First-principles data

1. MoO(PO4) (Fdd2, no. 43): r2SCAN+U magnetic moment per atom 0.0 μ_B/atom